Within HSE06 hybrid DFT, Cu substituting for Ag in AgInSe2 in R-3m (1 in 7) (remark: doubtful: it includes the strain energy of another functional's geometry) is found to have a substitutional energy of 0.4 eV.
Within r2SCAN meta-GGA, Li incorporated on the Mg sublattice (LiMg) in Ba₃MgO in #221 (1 of 8 replaced) is found to have a substitutional energy of 0.2 eV.
Ga incorporated on the Ge sublattice (GaGe) (site 3 of 3) in Ge₃Si in #26 (1 of 24 replaced) was studied in PET-MAD-S 1.6 (machine-learned potential), where its substitutional energy equals 0.0 eV.
Within SevenNet-0 (machine-learned potential), W substituting for V in V3Co in Pm-3n (1 in 24) is found to have a substitutional energy of 0.1 eV.